Relaxed structures from a DFT study of the Zn vacancy at the Se core of the 30° Shockley partial in ZnSe (F-43m)

They can include metastable forms and reference structures, such as a clean host or a free molecule. Learned potentials proposed many of the starting structures, and made any amorphous part.

The defect in the dipole's cell (Se288Zn287, charge -1, net moment 1 μB), relaxed in r2SCAN:
575
Lattice="21.4935 -19.6491 0.9503 20.2659 19.6491 -1.1305 0 0 16.0278" pbc="T T T"
Se 11.007 9.381 -0.538
Zn 27.237 10.267 -0.521
Se 27.234 12.687 -0.482
Se 15.688 6.116 -0.382
Zn 24.953 6.979 -0.411
Se 17.988 9.387 -0.378
Se 24.937 9.413 -0.428
Zn 13.328 10.181 -0.439
Zn 20.302 10.215 -0.374
Se 13.358 12.66 -0.435
Se 20.319 12.663 -0.352
Zn 15.691 13.464 -0.361
Zn 22.64 13.512 -0.381
Zn 22.715 3.688 -0.268
Se 22.662 6.132 -0.349
Zn 17.997 6.93 -0.347
Se 22.681 15.944 -0.313
Zn 18.092 16.762 -0.264
Se 25.242 -0.423 -0.07
Zn 13.678 0.397 -0.063
Zn 20.594 0.408 -0.084
Zn 27.486 0.465 -0.095
Se 16.154 -3.69 0.144
Zn 18.44 -2.864 0.082
Zn 25.422 -2.882 0.12
Se 27.864 -6.945 0.248
Se 30.203 -3.625 0.23
Se 13.914 -6.965 0.331
Zn 30.185 -6.133 0.323
Zn 11.53 -2.861 0.273
Zn 9.282 -6.144 0.532
Se 9.268 -3.735 0.602
Zn 32.558 -2.916 0.573
Se 37.239 -3.72 0.662
Zn 4.732 -2.778 0.725
Se 39.703 -0.428 0.815
Se 32.77 -0.417 0.856
Zn 37.432 0.413 0.861
Se 4.965 -0.415 0.982
Zn 9.372 0.277 0.967
Zn 2.714 0.373 0.993
Se 37.593 2.863 1.061
Zn 33.087 3.796 1.204
Zn 5.212 3.607 1.312
Se 33.068 6.21 1.271
Zn 30.743 0.67 1.403
Se 9.804 2.765 1.37
Zn 7.512 6.893 1.406
Se 30.755 3.034 1.453
Se 12.164 6.055 1.531
Zn 28.41 7.034 1.459
Se 28.406 9.452 1.469
Zn 26.087 13.547 1.535
Zn 12.131 3.544 1.568
Se 26.13 6.158 1.589
Zn 14.473 6.885 1.608
Se 14.495 9.365 1.571
Se 21.466 9.395 1.627
Zn 16.814 10.186 1.623
Zn 23.772 10.239 1.582
Se 16.844 12.65 1.641
Se 23.779 12.671 1.611
Se 16.94 2.849 1.722
Se 23.893 2.857 1.744
Zn 19.235 3.667 1.744
Zn 26.155 3.726 1.662
Se 19.181 6.12 1.664
Zn 21.482 6.949 1.653
Zn 19.171 13.484 1.657
Se 19.225 15.935 1.728
Zn 21.567 16.797 1.706
Se 21.777 -0.42 1.934
Se 28.707 -0.407 1.934
Zn 17.111 0.399 1.916
Zn 24.055 0.414 1.916
Se 14.836 -0.427 1.962
Se 24.304 -16.791 2.125
Zn 19.666 -15.955 2.142
Se 19.624 -3.684 2.093
Se 26.637 -3.673 2.145
Zn 14.955 -2.87 2.134
Zn 21.922 -2.872 2.083
Se 19.711 -13.498 2.212
Se 26.674 -13.527 2.242
Zn 22.047 -12.688 2.203
Se 22.047 -10.221 2.214
Zn 17.418 -9.392 2.25
Zn 24.37 -9.415 2.231
Se 17.382 -6.949 2.226
Se 24.354 -6.944 2.191
Zn 26.674 -6.152 2.236
Zn 19.688 -6.135 2.179
Zn 28.96 -2.896 2.191
Zn 15.129 -12.642 2.294
Se 29.02 -10.254 2.316
Se 15.105 -10.211 2.328
Se 31.354 -6.948 2.347
Zn 12.737 -6.129 2.334
Se 12.684 -3.708 2.285
Zn 31.336 -9.443 2.4
Zn 10.456 -9.381 2.48
Se 10.438 -6.963 2.525
Zn 33.691 -6.18 2.513
Se 33.737 -3.697 2.579
Zn 8.107 -2.82 2.611
Se 5.813 -3.696 2.736
Zn 36.097 -2.903 2.668
Se 36.239 -0.435 2.848
Zn 40.91 0.411 2.821
Se 8.236 -0.451 2.916
Zn 33.999 0.463 2.881
Se 1.418 -0.41 2.958
Zn 36.489 3.714 3.076
Se 34.156 2.889 3.185
Se 6.318 2.738 3.257
Zn 31.912 7.028 3.292
Zn 8.581 3.534 3.371
Se 8.688 6.068 3.409
Se 29.591 6.234 3.449
Zn 29.554 3.828 3.472
Zn 10.989 6.89 3.514
Se 11.011 9.385 3.466
Zn 27.234 10.262 3.486
Se 27.224 12.681 3.522
Se 13.397 2.81 3.622
Se 15.679 6.1 3.623
Zn 24.951 6.977 3.596
Se 17.986 9.38 3.629
Se 24.934 9.41 3.579
Zn 13.331 10.184 3.565
Zn 20.3 10.214 3.631
Se 13.359 12.663 3.57
Zn 15.692 13.466 3.643
Zn 22.639 13.519 3.621
Se 27.332 2.889 3.67
Zn 15.7 3.631 3.697
Zn 22.713 3.686 3.739
Se 22.659 6.13 3.658
Zn 17.988 6.921 3.659
Se 20.319 12.663 3.655
Se 22.685 15.952 3.696
Zn 18.091 16.764 3.735
Se 20.428 2.852 3.761
Se 11.28 -0.522 3.863
Se 18.303 -0.42 3.93
Se 25.243 -0.424 3.936
Zn 13.535 0.348 3.913
Zn 20.586 0.405 3.919
Zn 27.487 0.465 3.912
Se 20.793 -16.78 4.133
Zn 23.159 -15.987 4.125
Se 16.144 -3.686 4.143
Se 23.117 -3.683 4.099
Zn 18.433 -2.867 4.085
Zn 25.424 -2.884 4.128
Se 23.189 -13.506 4.197
Zn 18.578 -12.671 4.223
Zn 25.526 -12.696 4.227
Se 18.571 -10.22 4.247
Se 25.532 -10.215 4.239
Zn 20.89 -9.407 4.217
Se 20.862 -6.95 4.185
Zn 16.207 -6.127 4.229
Zn 23.175 -6.145 4.187
Se 30.204 -3.622 4.238
Se 16.252 -13.493 4.284
Zn 13.941 -9.388 4.339
Zn 27.86 -9.425 4.303
Se 13.909 -6.959 4.329
Se 27.864 -6.937 4.255
Zn 30.187 -6.129 4.331
Zn 11.503 -2.868 4.318
Se 11.626 -10.2 4.465
Zn 9.264 -6.135 4.547
Se 9.229 -3.728 4.611
Zn 32.559 -2.914 4.58
Se 37.238 -3.718 4.668
Zn 4.731 -2.728 4.775
Se 39.702 -0.425 4.809
Se 4.904 -0.344 4.75
Se 32.77 -0.416 4.863
Zn 37.431 0.414 4.863
Zn 2.665 0.383 4.985
Se 37.592 2.863 5.067
Zn 5.185 3.68 5.137
Zn 33.086 3.796 5.209
Se 33.068 6.21 5.277
Zn 30.743 0.67 5.41
Se 9.887 2.789 5.438
Zn 7.51 6.914 5.373
Se 30.755 3.035 5.459
Se 12.184 6.099 5.54
Zn 28.41 7.032 5.466
Se 28.406 9.45 5.476
Zn 26.087 13.532 5.537
Zn 12.178 3.614 5.595
Se 26.13 6.157 5.595
Zn 14.495 6.905 5.616
Se 14.501 9.379 5.578
Se 21.465 9.395 5.634
Zn 16.819 10.193 5.628
Zn 23.772 10.238 5.589
Se 16.844 12.655 5.647
Se 23.776 12.674 5.617
Se 16.931 2.848 5.722
Zn 19.229 3.665 5.748
Zn 26.156 3.725 5.669
Se 19.178 6.119 5.67
Zn 21.48 6.948 5.659
Zn 19.17 13.485 5.661
Se 19.216 15.937 5.734
Zn 21.553 16.789 5.7
Zn 10.225 0.323 5.83
Se 23.894 2.856 5.75
Se 14.807 -0.424 5.933
Se 21.776 -0.421 5.934
Se 28.707 -0.406 5.941
Zn 17.088 0.396 5.902
Zn 24.054 0.413 5.92
Se 24.287 -16.774 6.129
Zn 19.665 -15.953 6.14
Se 19.622 -3.684 6.096
Zn 14.956 -2.862 6.139
Zn 21.92 -2.873 6.087
Se 19.712 -13.497 6.218
Se 26.663 -13.485 6.242
Zn 22.047 -12.686 6.197
Se 22.047 -10.22 6.221
Zn 24.371 -9.415 6.238
Se 17.382 -6.949 6.229
Se 24.355 -6.944 6.2
Zn 26.675 -6.153 6.246
Zn 19.688 -6.135 6.183
Se 26.638 -3.673 6.154
Zn 28.961 -2.896 6.198
Zn 15.129 -12.642 6.298
Se 15.104 -10.21 6.331
Se 29.02 -10.24 6.317
Zn 17.418 -9.392 6.254
Zn 12.74 -6.145 6.343
Se 12.691 -3.724 6.289
Zn 31.34 -9.443 6.406
Se 31.356 -6.947 6.354
Zn 10.456 -9.386 6.485
Se 10.438 -6.968 6.526
Zn 33.693 -6.18 6.519
Se 33.738 -3.696 6.586
Se 5.828 -3.696 6.739
Zn 36.097 -2.902 6.674
Zn 8.135 -2.843 6.66
Zn 5.901 0.416 6.797
Zn 40.876 0.418 6.826
Se 8.175 -0.429 6.917
Se 36.24 -0.434 6.853
Zn 33.999 0.463 6.888
Se 1.384 -0.409 6.954
Zn 36.488 3.715 7.081
Se 6.267 2.872 7.207
Se 34.155 2.889 7.191
Zn 31.912 7.027 7.299
Zn 8.639 3.61 7.37
Se 8.662 6.105 7.402
Zn 29.554 3.827 7.479
Se 29.591 6.233 7.455
Zn 10.989 6.884 7.529
Se 11.007 9.38 7.476
Zn 27.237 10.266 7.491
Se 27.234 12.688 7.527
Se 13.438 2.837 7.636
Se 15.688 6.116 7.635
Zn 24.953 6.978 7.602
Se 17.988 9.387 7.636
Se 24.937 9.413 7.585
Zn 13.328 10.181 7.574
Zn 20.302 10.215 7.639
Se 13.357 12.66 7.578
Zn 22.635 13.509 7.629
Se 27.333 2.889 7.677
Zn 15.736 3.654 7.714
Zn 22.714 3.687 7.744
Se 22.661 6.131 7.664
Zn 17.997 6.929 7.668
Se 20.315 12.664 7.662
Zn 15.69 13.464 7.651
Se 22.665 15.949 7.699
Zn 18.086 16.763 7.744
Se 20.429 2.854 7.764
Se 11.437 -0.454 7.949
Se 18.302 -0.417 7.918
Se 25.242 -0.423 7.942
Zn 20.584 0.406 7.917
Zn 27.486 0.465 7.919
Zn 13.677 0.397 7.964
Se 20.783 -16.775 8.14
Zn 23.14 -15.961 8.11
Se 16.148 -3.688 8.142
Se 23.114 -3.682 8.105
Zn 18.435 -2.864 8.087
Zn 25.422 -2.882 8.134
Se 23.181 -13.491 8.206
Zn 18.577 -12.669 8.227
Zn 25.519 -12.69 8.238
Zn 20.889 -9.406 8.222
Se 20.86 -6.949 8.191
Zn 16.209 -6.128 8.232
Zn 23.172 -6.143 8.194
Se 30.205 -3.623 8.245
Se 16.251 -13.491 8.29
Se 18.57 -10.218 8.253
Se 25.53 -10.212 8.251
Zn 13.943 -9.394 8.345
Zn 27.863 -9.433 8.314
Se 13.914 -6.967 8.335
Se 27.865 -6.942 8.264
Zn 30.187 -6.131 8.338
Zn 11.527 -2.856 8.297
Se 11.626 -10.201 8.472
Zn 9.283 -6.142 8.552
Se 9.265 -3.73 8.626
Zn 32.559 -2.914 8.588
Se 37.235 -3.72 8.676
Zn 4.727 -2.837 8.759
Se 39.695 -0.426 8.822
Se 4.809 -0.397 8.876
Se 32.772 -0.416 8.871
Zn 37.423 0.414 8.873
Zn 2.546 0.419 8.972
Zn 9.351 0.284 9.056
Se 37.587 2.864 9.075
Zn 5.13 3.664 9.208
Zn 33.087 3.795 9.217
Se 33.069 6.209 9.284
Zn 30.744 0.669 9.417
Se 9.808 2.764 9.381
Zn 7.514 6.891 9.412
Se 30.755 3.034 9.467
Se 12.162 6.047 9.547
Zn 28.411 7.032 9.472
Se 28.408 9.451 9.481
Zn 26.086 13.517 9.546
Zn 12.155 3.533 9.6
Se 26.13 6.158 9.602
Zn 14.471 6.884 9.625
Se 14.492 9.363 9.585
Se 21.466 9.396 9.641
Zn 16.811 10.184 9.637
Zn 23.773 10.235 9.596
Se 23.774 12.67 9.624
Se 16.951 2.852 9.735
Zn 26.155 3.726 9.675
Se 19.185 6.124 9.678
Zn 21.486 6.95 9.667
Se 16.839 12.649 9.655
Zn 19.166 13.48 9.671
Se 19.212 15.934 9.742
Zn 21.547 16.781 9.718
Se 23.893 2.858 9.756
Zn 19.244 3.672 9.758
Se 21.773 -0.418 9.937
Se 28.706 -0.406 9.948
Zn 17.139 0.401 9.918
Zn 24.052 0.414 9.925
Se 14.875 -0.425 9.965
Se 24.253 -16.77 10.13
Zn 19.657 -15.95 10.148
Se 19.62 -3.682 10.101
Zn 14.964 -2.867 10.141
Zn 21.919 -2.87 10.094
Se 19.706 -13.495 10.226
Se 26.659 -13.505 10.249
Zn 22.038 -12.68 10.209
Se 22.044 -10.216 10.229
Zn 24.367 -9.411 10.247
Se 17.381 -6.947 10.236
Se 24.353 -6.941 10.208
Zn 19.686 -6.133 10.19
Se 26.636 -3.672 10.16
Zn 28.96 -2.896 10.205
Zn 15.13 -12.643 10.306
Se 29.017 -10.258 10.332
Se 15.105 -10.211 10.339
Zn 17.418 -9.39 10.261
Zn 26.673 -6.151 10.252
Zn 12.745 -6.135 10.342
Se 12.7 -3.718 10.288
Zn 31.335 -9.447 10.414
Se 31.353 -6.951 10.362
Zn 10.459 -9.385 10.492
Se 10.445 -6.967 10.536
Zn 33.69 -6.182 10.527
Se 33.737 -3.698 10.594
Zn 8.124 -2.821 10.642
Se 5.824 -3.711 10.746
Zn 36.096 -2.903 10.683
Zn 40.866 0.415 10.841
Se 36.241 -0.435 10.866
Zn 6.004 0.368 10.888
Zn 34 0.462 10.898
Se 8.22 -0.464 10.998
Se 1.379 -0.414 10.974
Zn 36.488 3.715 11.092
Se 6.259 2.843 11.226
Se 34.156 2.889 11.2
Zn 31.913 7.026 11.305
Zn 8.651 3.501 11.397
Se 8.668 6.038 11.421
Zn 29.554 3.827 11.486
Se 29.591 6.233 11.462
Zn 10.98 6.872 11.528
Se 11.002 9.37 11.48
Zn 27.24 10.262 11.498
Se 27.239 12.682 11.532
Se 13.43 2.803 11.641
Se 15.685 6.108 11.637
Zn 24.955 6.979 11.61
Se 17.987 9.384 11.642
Se 24.938 9.412 11.592
Zn 13.324 10.176 11.579
Zn 20.301 10.213 11.646
Se 13.355 12.656 11.585
Zn 22.635 13.505 11.639
Se 27.332 2.89 11.684
Zn 15.719 3.642 11.711
Se 22.664 6.133 11.672
Zn 17.994 6.926 11.673
Se 20.315 12.663 11.669
Zn 15.688 13.462 11.659
Se 22.667 15.945 11.71
Se 11.448 -0.516 11.849
Se 20.435 2.855 11.775
Zn 22.719 3.689 11.753
Zn 18.087 16.763 11.757
Se 18.32 -0.416 11.941
Se 25.239 -0.423 11.949
Zn 20.599 0.408 11.931
Zn 27.485 0.465 11.925
Zn 13.648 0.33 11.976
Se 20.774 -16.778 12.148
Zn 23.122 -15.959 12.138
Se 23.113 -3.681 12.113
Zn 18.438 -2.864 12.098
Zn 25.421 -2.882 12.141
Se 23.175 -13.492 12.213
Zn 18.576 -12.669 12.239
Zn 25.513 -12.694 12.248
Zn 20.887 -9.405 12.234
Se 20.859 -6.947 12.199
Zn 16.209 -6.126 12.242
Zn 23.171 -6.143 12.203
Se 16.15 -3.686 12.154
Se 16.251 -13.492 12.3
Se 18.568 -10.218 12.262
Se 25.529 -10.217 12.256
Zn 27.859 -9.428 12.318
Se 13.913 -6.963 12.341
Se 27.863 -6.94 12.269
Zn 30.186 -6.132 12.346
Se 30.204 -3.624 12.252
Zn 11.556 -2.846 12.333
Zn 13.943 -9.391 12.352
Se 11.627 -10.203 12.478
Zn 9.284 -6.131 12.561
Se 9.272 -3.726 12.619
Zn 32.558 -2.916 12.595
Se 37.235 -3.721 12.683
Zn 4.729 -2.847 12.776
Se 39.705 -0.427 12.843
Se 4.81 -0.407 12.897
Se 32.77 -0.417 12.878
Zn 37.431 0.413 12.886
Zn 2.548 0.412 13.001
Se 37.592 2.863 13.084
Zn 5.125 3.662 13.235
Zn 33.086 3.796 13.225
Se 33.068 6.21 13.292
Zn 30.742 0.669 13.424
Se 9.894 2.775 13.448
Zn 7.509 6.902 13.397
Se 30.755 3.034 13.474
Zn 28.411 7.032 13.48
Se 28.407 9.451 13.49
Zn 12.194 3.607 13.595
Se 12.181 6.093 13.553
Se 26.131 6.158 13.61
Zn 14.493 6.904 13.628
Se 14.499 9.378 13.592
Se 21.467 9.397 13.647
Zn 16.818 10.192 13.643
Zn 23.775 10.238 13.603
Se 23.78 12.673 13.631
Zn 26.095 13.52 13.55
Zn 10.248 0.283 13.734
Se 16.946 2.853 13.738
Zn 26.157 3.726 13.683
Se 19.183 6.125 13.684
Zn 21.485 6.951 13.673
Se 16.844 12.655 13.662
Zn 19.17 13.484 13.68
Se 19.219 15.936 13.749
Zn 21.556 16.789 13.735
Se 23.895 2.858 13.766
Zn 19.24 3.672 13.763
Zn 17.143 0.405 13.934
Zn 24.055 0.414 13.936
Se 14.883 -0.429 13.987
Se 21.777 -0.418 13.954
Se 28.705 -0.407 13.954
Se 24.252 -16.774 14.139
Se 19.622 -3.682 14.112
Zn 21.92 -2.87 14.103
Zn 19.662 -15.953 14.168
Se 19.709 -13.497 14.236
Zn 22.043 -12.685 14.227
Se 22.045 -10.22 14.237
Se 17.38 -6.947 14.245
Se 24.353 -6.946 14.215
Zn 19.686 -6.133 14.2
Se 26.635 -3.674 14.166
Zn 14.975 -2.868 14.161
Zn 28.958 -2.896 14.212
Se 26.658 -13.506 14.252
Zn 15.128 -12.641 14.315
Se 29.016 -10.253 14.331
Se 15.103 -10.209 14.348
Zn 17.416 -9.39 14.27
Zn 24.37 -9.418 14.258
Zn 26.673 -6.154 14.26
Se 12.715 -3.735 14.31
Zn 31.337 -9.45 14.42
Se 31.354 -6.953 14.368
Zn 12.749 -6.151 14.358
Zn 10.458 -9.391 14.499
Se 10.446 -6.974 14.54
Zn 33.69 -6.184 14.534
Se 33.737 -3.699 14.601
Se 5.846 -3.711 14.749
Zn 8.155 -2.851 14.654
Zn 36.097 -2.904 14.691
Se 8.201 -0.431 14.865
Se 36.24 -0.436 14.872
Zn 40.9 0.411 14.861
Zn 34 0.462 14.904
Se 1.413 -0.414 15.01
Zn 5.919 0.398 14.966
Zn 36.488 3.715 15.1
Se 6.272 2.866 15.234
Se 34.156 2.889 15.207
Zn 31.912 7.028 15.314
Zn 8.649 3.604 15.389
Se 8.663 6.101 15.418
Zn 29.554 3.828 15.493
Se 29.591 6.233 15.47
Zn 10.988 6.884 15.542
Se 13.438 2.837 15.646
Se 27.333 2.889 15.692
Zn 15.735 3.653 15.723
Se 20.43 2.855 15.782
Se 11.45 -0.469 15.913
Se 18.314 -0.417 15.96
Se 23.114 -3.682 16.12
Se 20.791 -16.78 16.16
Zn 23.151 -15.973 16.176
Se 23.187 -13.501 16.224
Zn 18.576 -12.669 16.247
Zn 20.888 -9.407 16.241
Se 20.86 -6.949 16.206
Zn 23.172 -6.144 16.208
Se 16.25 -13.491 16.306
Zn 25.529 -12.71 16.273
Se 18.569 -10.218 16.269
Se 25.533 -10.226 16.264
Zn 27.862 -9.437 16.329
Zn 16.21 -6.13 16.253
Zn 13.942 -9.392 16.364
Se 11.625 -10.201 16.489
